crystal & space group & system & functional & remark & result \\
\hline
product complex of the gas-phase reaction Zr(N(CH3)2)4 + HOSiH2OSiH2OH → Zr(OSiH2OSiH2OH)(N(CH3)2)3 + HN(CH3)2 & - & singlet; path: proton relay through the neighboring OH; second reactant: a molecular model of a pair of neighbouring silanols; surface modeled: silica & r²SCAN-D4//ωB97X-D3(BJ) & not checked against measurements & enthalpy at 298 K relative to the separated reactants -177.6 kJ/mol \\
reaction Ti(N(CH3)2)3* → Ti(N(CH3)2)2* + N(CH3)2* on Si-terminated TiSi(210) (axes b < c < a) & - & - & optB88-vdW//rev-vdW-DF2 & the same calculation in rev-vdW-DF2 missed its lab check & activation barrier from the adsorbed reactant 0.92 eV \\
aqueous cleavage of the Si-O bond of Si(OH)2-O in the ring Si(OH)2O(Si(OH)2O) (a cluster model of strained SiO2) by water (helped by H3PO4) & - & 3 further explicit waters, etchant at 1 mol/L, associative path & ωB97M-V/SMD//B3LYP-D4 & this method missed its lab check & gas-phase electronic part of the Gibbs energy barrier at 25 °C -125.4 kJ/mol; continuum solvation part of the Gibbs energy barrier at 25 °C 82.5 kJ/mol; zero-point part of the Gibbs energy barrier at 25 °C 13.3 kJ/mol; thermal enthalpy part of the Gibbs energy barrier at 25 °C -5.6 kJ/mol; entropic (-TΔS) part of the Gibbs energy barrier at 25 °C 68.0 kJ/mol \\
hexagonal MoP & P$\bar{6}$m2, #187 & freestanding nanowire (growth direction [2$\bar{1}$$\bar{1}$0], diameter 1.58 nm), 44 atoms per repeat, as Mo22P22 & r²SCAN & not checked against measurements; magnetic here, unlike the bulk, perhaps spuriously & excess energy over the bulk crystal (0 K) 0.566 eV/atom; excess energy per nominal surface area (0 K) 2.49 J/m² \\